Simulation summary

the Bethe-Salpeter equation (on r2SCAN's bands) predicts that InSbBr6 [C2] has a total oscillator strength f_tot of the first bright exciton of 0.30 per nm³, an exciton singlet–triplet splitting of 254.5 meV, an oscillator strength of the first bright exciton along its strongest polarization direction of 0.9 per nm³, a lowest singlet exciton binding energy from the Bethe–Salpeter equation of 0.816 eV, an energy offset ΔE of the lowest optically bright exciton from the lowest singlet state of 397 meV and an E(first non-dark singlet) − E(S_1) of 0.000 meV. the Bethe-Salpeter equation (on r2SCAN's bands) predicts that LiH₂SI [Pmma, orthorhombic] has a total oscillator strength f_tot of the first bright exciton of 7.19 per nm³, an exciton singlet–triplet splitting of 526.4 meV, an oscillator strength of the first bright exciton along its strongest polarization direction of 21.6 per nm³, a lowest singlet exciton binding energy from the Bethe–Salpeter equation of 0.961 eV and an energy offset ΔE of the lowest optically bright exciton from the lowest singlet state of 304 meV. the Bethe-Salpeter equation (on r2SCAN's bands) gives Ba4Nb2O9 [P63/m] a total oscillator strength f_tot of the first bright exciton of 0.11 per nm³, an exciton singlet–triplet splitting of 120.9 meV, an oscillator strength of the first bright exciton along its strongest polarization direction of 0.3 per nm³, a lowest singlet exciton binding energy from the Bethe–Salpeter equation of 1.250 eV, an energy offset ΔE of the lowest optically bright exciton from the lowest singlet state of 419 meV and an E(first non-dark singlet) − E(S_1) of 219 meV. the Bethe-Salpeter equation (on r2SCAN's bands) gives the potassium magnesium rhodium fluoride KMgRhF₆ [Pnma, orthorhombic] a total oscillator strength f_tot of the first bright exciton of 0.15 per nm³, an exciton singlet–triplet splitting of 578.3 meV, an oscillator strength of the first bright exciton along its strongest polarization direction of 0.5 per nm³, a lowest singlet exciton binding energy from the Bethe–Salpeter equation of 3.286 eV, an energy offset ΔE of the lowest optically bright exciton from the lowest singlet state of 2164 meV and an E(first non-dark singlet) − E(S_1) of 2067 meV.